DFT-r2SCAN gives TiCoBe<sub>4</sub> (space group Cmmm) (no spin) a density of 4.06 g/cm³, a cohesive energy of 4.30 eV/atom and a states at Fermi level of 0.63 per eV per atom.
r2SCAN+D4 predicts that CuCd(OH)<sub>4</sub> (space group Pm) has a density of 4.41 g/cm³ and an energy above competing phases of 77 meV/atom.
DFT-r2SCAN gives MnRhPt<sub>2</sub> (space group P4/mmm) a density of 15.65 g/cm³, an energy above competing phases of 10 meV/atom, a cohesive energy of 5.45 eV/atom and a states at Fermi level of 0.76 per eV per atom.
DFT-r2SCAN predicts that Cr2NiB2 (space group Immm) (no spin) has a density of 7.06 g/cm³, a cohesive energy of 5.09 eV/atom and a states at Fermi level of 0.52 per eV per atom.
DFT-r2SCAN gives U<sub>5</sub>As<sub>2</sub>S<sub>3</sub> (space group R-3m) a density of 10.26 g/cm³, an energy above competing phases of 16 meV/atom, a cohesive energy of 5.72 eV/atom and a states at Fermi level of 0.86 per eV per atom.
DFT-r2SCAN gives HfFe<sub>6</sub>Ge<sub>6</sub> (space group P6/mmm) a density of 8.78 g/cm³, an energy above competing phases of -11 meV/atom, a cohesive energy of 4.61 eV/atom and a states at Fermi level of 0.22 per eV per atom.
r2SCAN+U gives CsMnCl<sub>4</sub> (space group P4/mmm) a density of 3.01 g/cm³, an energy above competing phases of 83 meV/atom and a states at Fermi level of 0.11 per eV per atom.
DFT-PBE gives SnGeSe<sub>2</sub> (space group Pmc2<sub>1</sub>) a density of 5.50 g/cm³, an energy above competing phases of 6 meV/atom and a cohesive energy of 3.36 eV/atom.
DFT-r2SCAN predicts that YCoSn (space group Pnma) has a density of 7.00 g/cm³, an energy above competing phases of 66 meV/atom, a cohesive energy of 4.54 eV/atom and a states at Fermi level of 0.53 per eV per atom.
As measured, CuI (F-43m) has a density of 5.63 g/cm³ (marshite). r2SCAN+D3 gives marshite (copper monoiodide) a density of 5.91 g/cm³.
Experimentally, LaNiO3 (R-3c) has a density of 7.212 g/cm³ (perovskite, from unit-cell volume). r2SCAN+U predicts that rhombohedral perovskite LaNiO<sub>3</sub> has a density of 7.17 g/cm³, an energy above competing phases of -41 meV/atom and a states at Fermi level of 0.13 per eV per atom.
DFT-r2SCAN predicts that dirubidium pentafluoroaluminate (Rb<sub>2</sub>AlF<sub>5</sub>) (space group P4/mmm) has a density of 3.37 g/cm³, an energy above competing phases of -13 meV/atom and a cohesive energy of 4.70 eV/atom.
In the lab, CrF2 (monoclinic, P21/c) shows a density of 3.79 g/cm³. r2SCAN+U gives CrF2 (space group Immm) a density of 3.92 g/cm³ and an energy above competing phases of 79 meV/atom.
When CsLuO2 (phase not stated) is measured, the density is 7.8 g/cm³. DFT-r2SCAN gives CsLuO<sub>2</sub> (space group P6<sub>3</sub>/mmc) a density of 7.99 g/cm³, an energy above competing phases of -3 meV/atom and a cohesive energy of 5.54 eV/atom.
DFT-r2SCAN predicts that Mo<sub>3</sub>Te<sub>4</sub> (space group R-3) has a density of 7.17 g/cm³, an energy above competing phases of -42 meV/atom, a cohesive energy of 4.01 eV/atom and a states at Fermi level of 0.31 per eV per atom.
DFT-r2SCAN predicts that Ca<sub>2</sub>Ir<sub>2</sub>Zn<sub>2</sub>B (space group I4/mmm) has a density of 7.66 g/cm³, a cohesive energy of 4.41 eV/atom and a states at Fermi level of 0.33 per eV per atom.
r2SCAN+U gives Ba<sub>2</sub>AgMoO<sub>6</sub> (space group P4/mnc) a density of 6.59 g/cm³, an energy above competing phases of 62 meV/atom and a states at Fermi level of 0.12 per eV per atom.
DFT-r2SCAN gives KCrH3 (space group Pm-3m) a density of 2.66 g/cm³, an energy above competing phases of 57 meV/atom, a cohesive energy of 2.43 eV/atom and a states at Fermi level of 0.11 per eV per atom.
r2SCAN+U predicts that KBaCrF6 (space group P3m1) has a density of 4.48 g/cm³.
DFT-r2SCAN gives EuMg<sub>2</sub>Si<sub>2</sub> (space group P4/mmm) a density of 3.96 g/cm³, an energy above competing phases of 10 meV/atom, a cohesive energy of 3.39 eV/atom and a states at Fermi level of 0.46 per eV per atom.
DFT-PBE gives ScNiAl (space group Pnma) a density of 4.50 g/cm³, a cohesive energy of 4.75 eV/atom and a states at Fermi level of 0.51 per eV per atom.
r2SCAN+rVV10 gives MgSeO3 (space group Pnma) a density of 4.48 g/cm³, an energy above competing phases of 17 meV/atom and a cohesive energy of 4.43 eV/atom.
r2SCAN+rVV10 gives copper strontium tin selenide (SrCu<sub>2</sub>SnSe<sub>4</sub>) (space group Ama2) a density of 5.48 g/cm³, an energy above competing phases of 27 meV/atom and a cohesive energy of 3.89 eV/atom.
DFT-PBE gives Eu<sub>2</sub>TeCl<sub>2</sub> (space group P-3m1) a density of 5.33 g/cm³, an energy above competing phases of 18 meV/atom and a cohesive energy of 3.94 eV/atom.
Measurements on MnHfF6 (Fm-3m) find a density of 4.25 g/cm³ (X-ray density, X-ray powder diffraction). DFT-r2SCAN gives MnHfF6 (space group R-3) a density of 4.50 g/cm³, an energy above competing phases of 0 meV/atom and a cohesive energy of 5.49 eV/atom.
Experimentally, K2LiAlF6 (high-temperature form, P3m1) has a density of 2.996 g/cm³ (single crystal, directly measured density). DFT-r2SCAN gives rhombohedral K<sub>2</sub>LiAlF<sub>6</sub> a density of 3.04 g/cm³, an energy above competing phases of -29 meV/atom and a cohesive energy of 4.70 eV/atom.
DFT-r2SCAN predicts that AgBSe<sub>2</sub> (space group I-42d) has a density of 6.01 g/cm³, an energy above competing phases of 54 meV/atom and a cohesive energy of 3.66 eV/atom.
DFT-r2SCAN gives Mn3Fe4Co (space group R-3m) a density of 7.18 g/cm³, a cohesive energy of 3.99 eV/atom and a states at Fermi level of 0.75 per eV per atom.
DFT-r2SCAN predicts that Th<sub>2</sub>Os (space group I4/mcm) has a density of 13.92 g/cm³, a cohesive energy of 6.92 eV/atom and a states at Fermi level of 0.95 per eV per atom.
DFT-r2SCAN predicts that ZrNiAs (space group P-62m) has a density of 8.04 g/cm³, an energy above competing phases of 88 meV/atom, a cohesive energy of 5.28 eV/atom and a states at Fermi level of 0.83 per eV per atom.
DFT-r2SCAN gives sodium iron arsenide (NaFeAs) (space group P4/nmm) a density of 4.51 g/cm³ and a cohesive energy of 3.28 eV/atom.
Measurements on CuAlO2 (rhombohedral, R-3m) find a density of 5.104 g/cm³ (X-ray). DFT-r2SCAN predicts that CuAlO2 (space group P42/mmc) has a density of 4.08 g/cm³, an energy above competing phases of 158 meV/atom and a cohesive energy of 5.42 eV/atom.